Calculated properties

Task: estimate the r²SCAN result for orthorhombic WSi2 [Pnma] ((001) biaxial strain, ε = +0.8%).
Answer: d_max from Si to its first coordination shell 2.973 Å and ε_⊥ (normal to the (001) plane) -0.334 %

Task: estimate the PET-OMat-S (machine-learned potential) result for Ba2SnTe3 [P-3m1].
Answer: stiffness matrix element C44 26.78 GPa, polycrystalline Poisson's ratio ν (Hill average) 0.267, longitudinal sound speed in the polycrystalline material 3.203 km s⁻¹, aggregate shear-wave velocity V_S 1.805 km s⁻¹ and elastic Debye temperature θ_D 173.8 K